DFT results

- bare (111)-oriented platinum surface, surface Pt atom (bonded to 9 Pt, and to C of the adsorbate; 0.2 Å above the adsorbate-free surface's top heavy atom; one of 2 alike) beside reacted GaMe3 (split into CH3Ga (on Pt) and 2 × CH3 (on Pt)), coverage 0.94 per nm²: r2SCAN ΔSCF on r2SCAN+rVV10 geometries (remark: its lab check passed, but had no case like this; other products may be lower) Pt 4f7/2 BE (vs. EF, one-point calibration to experiment) 71.53 eV, Pt 4f7/2 CLS relative to the substrate component 0.46 eV, initial-state contribution to the substrate-referenced platinum 4f7/2 binding-energy shift 0.00 eV, Pt 4f7/2 XPS shift due to final-state effects, measured from the substrate's own peak 0.46 eV